Computed values

ZnLa4HgSe8 [I-4] by DFT-PBE -> D_calc 5.322 g/cc, average distance from each atom to its closest neighbor 2.734 Å, lattice parameter along the a axis 9.991 Å, unit-cell edge length c 9.086 Å, mean bond length between the Zn site and its 8 nearest neighbours 3.130 Å
WTa [Cmmm] by DFT-PBE -> D_calc 17.79 g/cc, average distance from each atom to its closest neighbor 2.790 Å, lattice parameter along the a axis 3.240 Å, unit-cell edge length b 4.625 Å, unit-cell edge length c 4.544 Å, mean bond length between the Ta site and its 8 nearest neighbours 2.807 Å